DFT results

Within PBE, MnCoB2 in Pmn21 (+0.8% uniaxial strain along [100]) is found to have an a-axis length of 3.046 Å, a lattice parameter b of 5.289 Å, a cell parameter along the c axis of 4.005 Å, a theoretical density of 6.975 g/cc, a mean NN distance of 1.971 Å and a minimum distance from Mn to its nearest neighbors of 2.128 Å.
In experiments on YTaO4 (phase not stated), the density is 7.5 g/cm³ (Nb-activated phosphor). Within PBEsol, YTaO4 in P-4m2 is found to have an a-axis length of 3.553 Å, a cell parameter along the c axis of 5.339 Å, a theoretical density of 8.225 g/cc and a mean NN distance of 2.094 Å.
Experimentally, CuCl (P63mc) has a = 3.91, c = 6.42 Å (wurtzite, 298 K). Experimentally, CuCl (γ, zincblende, F-43m) has a density of 4.14 g/cm³. wurtzite copper(I) chloride was studied in PBE, where its a-axis length equals 3.814 Å, its cell parameter along the c axis equals 6.319 Å, its theoretical density equals 4.130 g/cc and its mean NN distance equals 2.330 Å.
orthorhombic Ti3Al5 in Pmmm (uniaxial [100] strain of -1%) was studied in PBEsol, where its a-axis length equals 3.849 Å, its lattice parameter b equals 4.015 Å, its cell parameter along the c axis equals 8.082 Å, its theoretical density equals 3.703 g/cc, its mean NN distance equals 2.736 Å and its minimum distance from Al to its nearest neighbors equals 2.705 Å.
Within PBEsol, GaAlB2N4 in P3m1 is found to have an a-axis length of 2.855 Å, a cell parameter along the c axis of 18.95 Å, a theoretical density of 4.328 g/cc, a mean NN distance of 1.674 Å, a minimum distance from B to its nearest neighbors of 1.511 Å and a longest B–X distance (X = first-shell neighbor) of 1.733 Å.
Experimentally, Au (Fm-3m) has a = 4.079 Å (fcc, 298 K, X-ray diffraction) and a density of 19280 kg/m³ (bulk). Within PBEsol, Au in Fm-3m is found to have an a-axis length of 4.078 Å, a theoretical density of 19.29 g/cc and a mean NN distance of 2.883 Å.
Experiment gives unstrained Cu3AsSe4 (I-42m) a density of 5.61 g/cm³. Experiment gives unstrained Cu3AsSe4 (tetragonal, sphalerite-like, I-42m) a = 5.57, c = 10.957 Å. Within PBEsol, famatinite-type Cu3AsSe4 (uniaxial [001] strain of -1.5%) is found to have an a-axis length of 5.573 Å, a cell parameter along the c axis of 10.81 Å, a theoretical density of 5.750 g/cc, a mean NN distance of 2.374 Å, a minimum distance from Se to its nearest neighbors of 2.357 Å and a longest Se–X distance (X = first-shell neighbor) of 2.469 Å.
monoclinic HfZr2TiO8 in Pm ((001) in-plane biaxial strain of +3%) was studied in PBEsol, where its a-axis length equals 6.540 Å, its lattice parameter b equals 4.061 Å, its cell parameter along the c axis equals 9.013 Å, its theoretical density equals 3.724 g/cc, its mean NN distance equals 1.941 Å and its minimum distance from Ti to its nearest neighbors equals 1.809 Å.
Fe2PtNi2 in Cm (+1.5% biaxial strain in the (001) plane) was studied in PBEsol, where its a-axis length equals 8.548 Å, its lattice parameter b equals 2.643 Å, its cell parameter along the c axis equals 6.266 Å, its theoretical density equals 11.79 g/cc, its mean NN distance equals 2.477 Å and its minimum distance from Ni to its nearest neighbors equals 2.439 Å.
hexagonal Li9Sn4 in P63/mmc ((0001) in-plane biaxial strain of +1.6%) was studied in PBE, where its a-axis length equals 4.821 Å, its cell parameter along the c axis equals 25.62 Å, its theoretical density equals 3.460 g/cc, its mean NN distance equals 2.823 Å, its minimum distance from Sn to its nearest neighbors equals 2.694 Å and its longest Sn–X distance (X = first-shell neighbor) equals 3.391 Å.
rhombohedral ordered In0.4Ga0.6P in R3m ((0001) in-plane biaxial strain of -2.25%) was studied in PBEsol, where its a-axis length equals 3.879 Å, its cell parameter along the c axis equals 49.42 Å, its theoretical density equals 4.592 g/cc, its mean NN distance equals 2.374 Å, its minimum distance from In to its nearest neighbors equals 2.464 Å and its longest In–X distance (X = first-shell neighbor) equals 2.534 Å.
Within PBE, monoclinic ordered Cs0.8Rb0.2F in C2/m is found to have an a-axis length of 14.18 Å, a lattice parameter b of 4.271 Å, a cell parameter along the c axis of 10.48 Å, a theoretical density of 4.279 g/cc, a mean NN distance of 2.975 Å and an angle between the a and c axes of the conventional cell of 119.5 °.
Within PBE, CoPd in C2/m (+0.5% biaxial strain in the (100) plane) is found to have an a-axis length of 8.909 Å, a lattice parameter b of 2.695 Å, a cell parameter along the c axis of 4.594 Å, a theoretical density of 10.23 g/cc, a mean NN distance of 2.545 Å and a minimum distance from Co to its nearest neighbors of 2.467 Å.
orthorhombic IrNi5Cu2Al8 in Cmmm ((001) in-plane biaxial strain of +2%) was studied in PBEsol, where its a-axis length equals 5.944 Å, its lattice parameter b equals 8.377 Å, its cell parameter along the c axis equals 8.081 Å, its theoretical density equals 6.839 g/cc, its mean NN distance equals 2.494 Å and its minimum distance from Cu to its nearest neighbors equals 2.508 Å.
Within PBEsol, rhombohedral Lu2PBi in R-3m is found to have an a-axis length of 4.010 Å, a cell parameter along the c axis of 20.77 Å, a theoretical density of 10.16 g/cc and a mean NN distance of 2.823 Å.
orthorhombic ordered In0.5Ga0.5P in Pmn21 was studied in PBEsol, where its a-axis length equals 3.982 Å, its lattice parameter b equals 6.941 Å, its cell parameter along the c axis equals 6.540 Å, its theoretical density equals 4.528 g/cc, its mean NN distance equals 2.397 Å and its minimum distance from Ga to its nearest neighbors equals 2.345 Å.
Experimentally, unstrained AlAsO4 (quartz type (C8), P3121) has a = 5.04 Å. Experimentally, unstrained AlAsO4 (trigonal, P3121) has a density of 3.359 g/cm³. Within PBE, alpha-aluminum arsenate (uniaxial [0001] strain of -1.6%) is found to have an a-axis length of 5.162 Å, a cell parameter along the c axis of 11.30 Å, a theoretical density of 3.168 g/cc, a mean NN distance of 1.724 Å, a minimum distance from As to its nearest neighbors of 1.713 Å and a longest As–X distance (X = first-shell neighbor) of 1.717 Å.
WTi2 in I4/mmm was studied in PBEsol, where its a-axis length equals 3.191 Å, its cell parameter along the c axis equals 9.440 Å, its theoretical density equals 9.657 g/cc, its mean NN distance equals 2.688 Å, its minimum distance from W to its nearest neighbors equals 2.688 Å and its longest W–X distance (X = first-shell neighbor) equals 2.688 Å.
Within PBE, Mo3Cr2B in P4132 is found to have an a-axis length of 6.816 Å.
orthorhombic Ti2RuIrO8 in Cmm2 (uniaxial [010] strain of -3%) was studied in PBE, where its a-axis length equals 6.548 Å, its lattice parameter b equals 6.393 Å, its cell parameter along the c axis equals 6.104 Å, its theoretical density equals 6.720 g/cc, its mean NN distance equals 1.938 Å and its minimum distance from Ti to its nearest neighbors equals 1.924 Å.
In experiments on unstrained MgSiO3 (enstatite, Pbca), the density is 3.209 g/cm³ (298 K, given as specific gravity). HT-clinoenstatite magnesium metasilicate ((001) in-plane biaxial strain of -3%) was studied in r2SCAN, where its a-axis length equals 9.764 Å, its lattice parameter b equals 8.440 Å, its cell parameter along the c axis equals 5.353 Å, its theoretical density equals 3.229 g/cc, its mean NN distance equals 1.682 Å and its minimum distance from Mg to its nearest neighbors equals 1.962 Å.
cubic Ba2ZrTiO6 in Fm-3m (input cell with Fm-3m symmetry) was studied in PBEsol, where its a-axis length equals 8.166 Å, its theoretical density equals 6.217 g/cc, its mean NN distance equals 2.176 Å and its shortest distance between titanium and a neighbouring atom equals 1.983 Å.
Experimentally, Pd (Fm-3m) at ambient pressure has a density of 12.02 g/cm³ (wrought metal). Experimentally, Pd (cubic, Fm-3m) at ambient pressure has a = 3.89 Å. Within PBEsol, palladium (Pd) (2.5 GPa) is found to have an a-axis length of 3.858 Å, a theoretical density of 12.31 g/cc, a mean NN distance of 2.728 Å, a minimum distance from Pd to its nearest neighbors of 2.728 Å, a longest Pd–X distance (X = first-shell neighbor) of 2.728 Å and a relative volume change of -1.179 %.
tetragonal Ruddlesden-Popper Sr3Hf2O7 in I4/mmm (+1.6% biaxial strain in the (001) plane) was studied in r2SCAN, where its a-axis length equals 4.173 Å, its cell parameter along the c axis equals 20.72 Å, its theoretical density equals 6.734 g/cc, its mean NN distance equals 2.194 Å, its minimum distance from Hf to its nearest neighbors equals 2.052 Å and its longest Hf–X distance (X = first-shell neighbor) equals 2.087 Å.
Al8C3Sn3 in C2/m was studied in PBEsol, where its a-axis length equals 21.89 Å, its lattice parameter b equals 3.258 Å, its cell parameter along the c axis equals 7.129 Å, its theoretical density equals 4.163 g/cc, its mean NN distance equals 2.151 Å and its angle between the a and c axes of the conventional cell equals 107.5 °.
Within PBEsol, monoclinic TaMo5N6 in C2/m (2 GPa) is found to have an a-axis length of 12.36 Å, a lattice parameter b of 2.839 Å, a cell parameter along the c axis of 7.507 Å, a theoretical density of 10.42 g/cc, a mean NN distance of 2.152 Å and a minimum distance from Ta to its nearest neighbors of 2.162 Å.
Within PBE, Mo3Mn2NiB in Fd-3m is found to have an a-axis length of 11.16 Å.
A 2D sheet of FeVS2Te2 was studied in PBEsol, where its a-axis length equals 3.313 Å, its lattice parameter b equals 5.574 Å, its mean NN distance equals 2.368 Å and its thickness t measured between outermost atomic centres equals 3.212 Å.
tetragonal La2AuCoSb4 in P-4m2 ((001) in-plane biaxial strain of -1.5%) was studied in LDA, where its a-axis length equals 4.275 Å, its cell parameter along the c axis equals 10.40 Å, its theoretical density equals 8.919 g/cc, its mean NN distance equals 2.891 Å, its minimum distance from Sb to its nearest neighbors equals 2.676 Å and its longest Sb–X distance (X = first-shell neighbor) equals 3.341 Å.
Experimentally, Co (Fm-3m) has a = 3.554 Å (fcc, powder, in Co-W compact annealed at 800 C, X-ray diffraction) and a density of 8.72 g/cm³ (beta, fcc, x-ray). Within PBEsol, β-cobalt is found to have an a-axis length of 3.460 Å, a theoretical density of 9.447 g/cc and a mean NN distance of 2.447 Å.
When WO3 (P4/nmm) is measured, a = 5.25, c = 3.915 Å (tetragonal, above 700 °C). When WO3 (α) is measured, the density is 7.29 g/cm³ (theoretical (X-ray) density). Within PBE, WO3 in P4/nmm is found to have an a-axis length of 5.361 Å, a cell parameter along the c axis of 3.994 Å, a theoretical density of 6.708 g/cc and a mean NN distance of 1.839 Å.
cubic K2AgGaCl6 in Fm-3m was studied in PBEsol, where its a-axis length equals 9.980 Å, its theoretical density equals 3.131 g/cc, its mean NN distance equals 2.631 Å, its minimum distance from Cl to its nearest neighbors equals 2.376 Å and its longest Cl–X distance (X = first-shell neighbor) equals 2.614 Å.